{"compound": "CoZnGa4", "space_group": "Ibam", "method": "r2SCAN", "CIE L*": 80, "color coordinate a*": 2, "b* value": 0.00, "C* value in CIELAB color space": 2}
{"compound": "Ni5SbZn2", "space_group": "I4/mmm", "method": "r2SCAN", "E_f [eV per atom]": -0.16}
{"compound": "Ba3La3Te8Y", "space_group": "R-3m", "method": "r2SCAN+rVV10", "magnitude of CQ(La) [MHz]": 6.56, "La NQR frequency ν_NQR (highest line) [MHz]": 1.38, "Y-site Vzz [×10²¹ V/m²]": 0.05, "EFG asymmetry parameter η at the Y site": 0.00}
{"compound": "RbNa2LiF4", "space_group": "Cmcm", "method": "r2SCAN", "Rb-site Vzz [×10²¹ V/m²]": 3.78, "EFG asymmetry parameter η at the Rb site": 0.64, "magnitude of CQ(Rb) [MHz]": 12.2, "Rb NQR frequency ν_NQR (highest line) [MHz]": 6.50, "Na-site Vzz [×10²¹ V/m²]": 0.32, "EFG asymmetry parameter η at the Na site": 0.13}